Calculated properties

free-standing (111) slab of monoclinic (P21/c) Hf₀.₅Zr₀.₅O₂ with 5 cation layers, 1 × (2 N replacing 3 O) per 49 Å² on each of the two faces, Hf planes alternating with Zr planes by r2SCAN+rVV10 (remark: not checked against measurements) -> mean bond length of N bound to 4 cations (inside the film) 2.13 Å, mean Bader charge of N bound to 4 cations (inside the film) -1.68 e
monoclinic HfO₂(001) film with TaC(001) top and bottom electrodes, mean line of the regular Hf atoms 3 to 5.5 Å from the metal in the monoclinic HfO2(001) in a stack by PBEsol on r2SCAN geometries (remark: one small model of the interface; the frozen core made Hf's shifts 21% too large in test molecules) -> standard deviation of the initial-state Hf 4f core-level shift across atoms 0.35 eV
one neon atom on suspended defect-free graphene by HSE06-D3(BJ) on r2SCAN+rVV10 geometries (remark: r2SCAN+rVV10 missed its lab check on the few such cases measured) -> physical adsorption energy (negative = energetically favorable) -0.030 eV
amorphous InGaZnO4 of low density (5.53 g/cm³), O atom (bonded to 2 In and 1 Zn; to 2 In and 2 Zn without the defect; 3.00 Å from the defect) at interstitial H (charge -1; as H on metal; nearest metals In at 1.7 Å, Ga at 2.9 Å, In at 2.9 Å, Ga at 3.4 Å and Ga at 3.5 Å) by LAK on r2SCAN geometries (remark: such values missed their lab check; a learned potential made the glass; usually not the lowest form at this charge; includes a lasting rearrangement of the glass) -> ¹⁷O C_Q 4.65 MHz
Si/Ti-terminated (131) surface of C54-structured TiSi₂ containing one As-on-Si point defect at a depth of 0.5 Å, axis convention a < b < c by r2SCAN+rVV10 on rescaled rev-vdW-DF2 geometries (remark: the same calculation in rev-vdW-DF2 missed its lab check on pure metals) -> substitutional impurity formation energy (μ_As set by gaseous AsH₃ minus 3/2 H₂, μ_Si by bulk solid Si) -1.07 eV, segregation energy E_seg with respect to the same type of site at a depth of 4.6 Å (negative if this site is favoured) -0.35 eV
SeOF⁻ formation by electron attachment to gas-phase SeOF₂ with loss of a neutral fluorine atom by ωB97M-V//ωB97X-D3(BJ) (remark: not checked against measurements) -> thermochemical threshold at 0 K 1.93 eV
substitutional defect C_S in an unsupported 1T-PtS₂ sheet one monolayer thick by r2SCAN+rVV10 (remark: a lower bound, as the guest's own compounds aren't counted; not checked against measurements) -> ΔHf of the neutral defect, Pt-rich, C referenced to graphite 3.24 eV, ΔHf of the neutral defect, S-rich, C referenced to graphite 3.79 eV
displacement of 2 H₂O from aqueous [Y(H₂O)₈]³⁺ by one C₂H₃O₂⁻ anion to form [Y(C₂H₃O₂)(H₂O)₆]²⁺, ligand, in any protonation state: acetate by ωB97M-V/SMD//B3LYP-D4 with 12 explicit outer waters plus a DLPNO-CCSD(T) correction found without them (remark: the same calculation in ωB97M-V/SMD missed its lab check; the method's mean absolute error on like measurements is 2.3 log units) -> log10 K_assoc at T = 25 °C 5.5
Sn at the coincidence interface of Cu(111) with Ta-terminated trigonal Ta2N(0001), substituting for Cu 3.2 Å from the interface plane, one solute atom per 0.72 nm², matched at 13:9 surface cells, rotated by 13.9°, Ta2N strained by -1.2% and -1.2% by r2SCAN (remark: not checked against measurements; an idealized interface, with no sites tried inside the Ta2N) -> segregation energy relative to a substitutional site in bulk Cu (negative = favorable segregation) -0.12 eV
amorphous TiO2 with 4.1 OH per nm², reaction O-H* + Ru(chd)(CO)3 → O-Ru(CO)3(chd·H)* (Ru(chd)(CO)3 = tricarbonyl(1,3-cyclohexadiene)ruthenium), 1.46 nm² cell by ωB97M-V//r2SCAN+rVV10 (remark: not checked against measurements; one patch of a glass that a learned potential made) -> ΔEr for forming the adsorbed products from the non-interacting reactants -1.03 eV
CrB-type ScSi (Cmcm) by RPBE (remark: not checked against measurements) -> Fermi surface area (both spin channels included) 20.2 Å⁻², Fermi velocity averaged over the Fermi surface 4.48 ×10⁵ m/s, density of states at the Fermi level 0.546 states/(eV atom)
(110) face of bare molybdenum, ordered monolayer of the alkyne C14H26 (R-C≡CH → RCC* + ½ H2, R = dodecyl), 4.77 molecules per square nanometre, with 1 in the computational cell by rev-vdW-DF2 (remark: this kind of calculation missed its lab check) -> monolayer height, measured from the uncoated surface's highest atom to the molecules' highest atom with H omitted 14.7 angstrom
electron-impact ion-pair formation from gas-phase MoH(CO)₄ producing MoH(CO)₃⁻ and CO⁺ by r2SCAN-D4//ωB97X-D3(BJ) (remark: not checked against measurements) -> thermochemical threshold at 0 K 12.51 eV
surface step TaBr₅* + AlH₃* → AlH₃Br* + TaBr₄* on the aluminum-terminated (110) face of Al₃Ta by rev-vdW-DF2 -> TS Ta···Br distance (bond cleavage) 2.87 angstrom, Br–Al distance in the transition state, forming bond 3.05 angstrom, modulus of the imaginary harmonic frequency of the transition structure on a rigid slab 59 cm⁻¹, net adsorbate charge at the transition state from Bader analysis -2.79 e, ZPE difference between transition state and initial state -0.04 eV
Li2AgPb (F-43m), r2SCAN structure by r2SCAN+SOC -> ρλ at constant λ 14.4 ×10⁻¹⁶ Ω m²
otherwise clean Si(001)-2×1, with one P atom just under the site, reaction SiH2* → SiH* + H* (decomposition of an adsorbed fragment; the group's H moves to a surface Si atom that is two bonds from its site) bridging the two atoms of one dimer (Si and Si), 2.36 nm² cell by rev-vdW-DF2//r2SCAN+rVV10 (remark: not checked against measurements) -> net energy change on reaction, ΔE -0.20 eV
Cu_i in amorphous Si₄O₅N₂, averaged over the lowest-energy site in each cell by PBEsol on r2SCAN geometries (remark: not checked against measurements; a learned potential made the glass; inside a band) -> charge-state transition level (2+/+) referenced to the VBM -0.64 eV
CH₃C(CH₂)(CH₃)N adsorbed on the Si-terminated Mo₃Si(110) surface by rev-vdW-DF2 -> shortest interfacial C–Si bond, adsorbate C to surface Si 1.94 angstrom, shortest interfacial N–Si bond, adsorbate N to surface Si 1.80 angstrom, shortest interfacial N–Mo bond, adsorbate N to surface Mo 2.13 angstrom, longest C–C bond in the adsorbed species 1.56 angstrom, d(C–N) in the adsorbate 1.50 angstrom
gas-phase dissociative electron attachment e⁻ + AlHEt → AlH + C2H5⁻ by PBE0-D3(BJ)//ωB97X-D3(BJ) (remark: not checked against measurements) -> thermochemical threshold at 0 K 2.19 eV
Co(CO)₂(NO) on Si-precovered (16.1 nm⁻²), Si-terminated CoSi₂(111), cell cross-section 1.12 nm^2 by optB88-vdW//rev-vdW-DF2 (remark: the same calculation in rev-vdW-DF2 missed its lab check on clean surfaces) -> ΔE_form, energy zero set by solid Co and CH₄, H₂O, NH₃ and H₂ gases 5.50 eV
polar orthorhombic ZrO₂ (space group Pca2_1) with 12.5% of the cations replaced by Sc and 12.5% by Nb, at zero stress, single quasirandom Zr₂₄Sc₄Nb₄O₆₄ supercell without domain walls, tensor axes: 1 long axis, 3 along P (P = 0 in fluorite) by HSE06 (remark: not checked against measurements) -> d33 -1.8 pm/V, d31 -9.0 pm/V, d32 -2.7 pm/V, d15 -7.0 pm/V, d24 7.6 pm/V, film piezoelectric modulus d33,f under substrate clamping, along c -4.35 pm/V
dissociation of adsorbed AlCl2F into adsorbed AlCl2 and F on the Al/Ni-terminated NiAl(110) surface by r2SCAN+rVV10//rev-vdW-DF2 (remark: the same calculation in rev-vdW-DF2 missed its lab check) -> activation energy from the adsorbed reactant 0.75 eV, transition-state energy relative to the gas-phase reactant -1.24 eV
amorphous Si3N4 with 4.3 F and 4.3 NH per nm², reaction N-H* + Hf(NMe2)4 → N-Hf(NMe2)3* + HNMe2 (Hf(NMe2)4 = tetrakis(dimethylamido)hafnium), 1.16 nm² cell by HSE06-D3(BJ)//r2SCAN+rVV10 (remark: r2SCAN+rVV10 missed its lab check on barriers; crowded by its periodic images; its edge-sharing tetrahedra may be unusually reactive; one patch of a glass that a learned potential made; the slab has a lower form) -> reaction barrier from the adsorbed state 0.58 eV, TS energy relative to separated reactants -0.92 eV
gas-phase dissociative electron attachment e⁻ + ZnMe(NHMe) → ZnMe⁻ + NHMe by B2GP-PLYP-D3(BJ)//ωB97X-D3(BJ) (remark: not checked against measurements) -> thermochemical threshold at 0 K 2.48 eV